Simulation summary

r2SCAN+SOC gives the Hf2NbWC4(010) surface (space group C2/m, #12) (6.3 Å thick film) a density of states within about 0.2 eV of the Fermi energy of 0.403 states/eV per atom.
r2SCAN+D3(BJ) predicts that Ca2Cu2Ga (space group C2/c, #15) has a density of states within about 0.2 eV of the Fermi energy of 0.535 states/eV per atom.
HSEsol gives the (100) surface of YZnSn2 (space group P4/nmm) (4.3 Å film) a density of states within about 0.2 eV of the Fermi energy of 0.629 states/eV per atom.
r2SCAN meta-GGA predicts that the (11-20) surface of La2Au6Al (space group P-3m1) (12.5 Å film) has a density of states within about 0.2 eV of the Fermi energy of 0.426 states/eV per atom.